DFT results

Task: estimate the DFT-r2SCAN result for the (100) surface of Sr23MgHf4O32 (Amm2).
Answer: surface energy σ 0.64 J/m^2

Q: What does r2SCAN+rVV10 give for tetragonal Ca2AgInTe4(211) (I-42m) (remark: perhaps lowered by a distortion)?
A: The surface energy σ is 0.41 J/m^2.